Calculated properties

1. hexagonal ordered MoSe$_{0.5}$S$_{1.5}$ (P6$_3$/mmc): DFT (r2SCAN) ε$_∞$ (r2SCAN) 12.01
2. tetragonal Ga$_2$CuAgSe$_4$ (I-4): DFT (r2SCAN) ε$_∞$ (r2SCAN) 8.95
3. monoclinic ZnCu$_2$SiTe$_2$S$_2$ (C2): DFT (r2SCAN) ε$_∞$ (r2SCAN) 8.79
4. monoclinic GeSi$_2$O$_6$ (C2): DFT (r2SCAN) ε$_∞$ (r2SCAN) 2.54
5. cristobalite-like germanium diselenide (I-42d): DFT (r2SCAN) ε$_∞$ (r2SCAN) 6.88
6. NaScTiO4 (Pmc21): DFT (r2SCAN) ε$_∞$ (r2SCAN) 4.59
7. orthorhombic InF$_3$ (indium fluoride) (Cmcm): DFT (r2SCAN) ε$_∞$ (r2SCAN) 1.99
8. tetragonal Sn$_2$Ni$_2$NbSc (I-42d): DFT (r2SCAN) ε$_∞$ (r2SCAN) 20.55